Simulation summary

Calculations on Pnma SnS(100) on R-3m RbLuS2(10-14) with r²SCAN+rVV10 yield a work of separation of 0.463 J/m², a shortest distance across of 2.83 Å and an interface dipole of 0.709 eV. With r²SCAN+rVV10 with HSE06 band edges, we obtain for P63/mmc Ti(0001) on I-42d CuAlSe2(103) (remark: this method failed a lab check: a barrier's change between two metals on one substrate) an electron barrier of 0.738 eV and a hole barrier of 1.57 eV. With r²SCAN+rVV10, we obtain for cubic KCl (100) with a cubic Pd13Te3 (100) overlayer (remark: this method failed a lab check: work of separation) a work of separation of 0.489 J/m². Calculations on Pt2InSn (space group P-6m2) (partner: GaN(10-10)) with r²SCAN+rVV10 yield a work of adhesion to GaN(10−10) by r2SCAN+rVV10 of 1.71 J/m² and a wetting ratio with GaN(10−10) by r2SCAN+rVV10 of 0.66.